DFT results

PBEsol run on C5Si7 (P3m1), at 1.5 GPa finished: length of lattice vector a = 3.118 Å, c-axis lattice parameter = 16.54 Å, calculated density = 3.059 g/cm3, average nearest-neighbor distance = 1.850 Å, shortest Si–X distance (X in the first shell) = 1.878 Å, longest Si–X distance (X = first-shell neighbor) = 1.921 Å
r²SCAN run on Na2MgCd (P63/mmc), +4.5% uniaxial strain along [1-100], other dimensions held finished: DOS near EF (about ±0.2 eV) = 0.481 states/eV per atom
PBEsol run on rhombohedral LiBiO₃ (R3̄) finished: hole effective mass (harmonic mean over directions) = 2.827 m₀
SCAN run on L12 Ni₃Ge (Pm3̄m), under 6 GPa finished: mean atomic volume = 11 Å3/atom